Calculated properties

V_O–S complex near the a-Al2O3/bixbyite In2O3(001) interface, 0.0 Å into the bixbyite In2O3 from interface 1
functional: HSE06
remark: one site in one model; shallow levels aren't counted
charge state stable throughout the bixbyite In2O3 bandgap: 0.00 e